First-principles data

r2SCAN gives europium(II) metasilicate (space group Pm-3m, cubic) a formation energy of -2.93 eV per atom.